AsS$_2$ (space group P2$_1$, No. 4), Br on the S site, lattice site 2a (0.32 0.51 0.44), growth environment most favourable for its incorporation by r2SCAN+rVV10 with HSE06 band edges -> formation energy with Fermi level at valence band top (charge +1) 0.41 eV, formation energy with Fermi level at valence band top (charge 0) 1.78 eV, formation energy with Fermi level at valence band top (charge -1) 2.69 eV
RbBSe3 (space group P21/c), N on Se's site, site 4e at 0.04 0.69 0.86, in the growth that favours it most by r2SCAN+rVV10 with HSE06 band edges -> formation energy with Fermi level at valence band top (charge +1) 3.19 eV, formation energy with Fermi level at valence band top (charge 0) 3.06 eV, formation energy with Fermi level at valence band top (charge -1) 3.88 eV
MgGa$_2$SiAs$_4$ (space group I$\bar{4}$2m, No. 121), antisite Ga on the Mg sublattice, under the most favorable growth conditions for the defect by r2SCAN with HSE06 band edges -> formation energy with Fermi level at valence band top (charge +1) -0.66 eV, formation energy with Fermi level at valence band top (charge 0) 0.88 eV
orthorhombic dicalcium silicide, B on the Si site, under the most favorable growth conditions for the defect by r2SCAN with HSE06 band edges -> formation energy with Fermi level at valence band top (charge +1) 2.06 eV, formation energy with Fermi level at valence band top (charge 0) 1.76 eV, formation energy with Fermi level at valence band top (charge -1) 2.17 eV